H-terminated Ge(001)-(2×1) except at the reaction site, reaction SiH2Cl2(g) → SiH2Cl* + Cl* (dissociative adsorption) at the two atoms of one dimer (bare Ge and bare Ge), 2.56 nm² cell | r2SCAN+rVV10 | transition-state interatomic distance of the Si–Ge bond made in the reaction: 2.64 angstrom | transition-state interatomic distance of the Cl–Ge bond made in the reaction: 2.41 angstrom | TS bond length of the Si–Cl bond that is cleaved: 2.31 angstrom | lower bound on the size of the imaginary frequency along the reaction coordinate at the TS: 82 cm⁻¹
H-terminated Ge(001)-(2×1) except at the reaction site, reaction SiH2Cl2(g) → SiH2Cl* + Cl* (dissociative adsorption; SiH2Cl goes to the Ge atom and Cl to the Si atom) at the two atoms of one dimer (bare Ge and bare Si), 2.56 nm² cell | r2SCAN+rVV10 | transition-state interatomic distance of the Si–Ge bond made in the reaction: 2.88 angstrom | transition-state interatomic distance of the Cl–Si bond made in the reaction: 2.35 angstrom | TS bond length of the Si–Cl bond that is cleaved: 2.21 angstrom | lower bound on the size of the imaginary frequency along the reaction coordinate at the TS: 62 cm⁻¹